{"formula": "Ti2V4O9", "sg": "P-3c1", "xc": "HSE06 hybrid DFT", "ΔHf [eV per atom]": -2.91}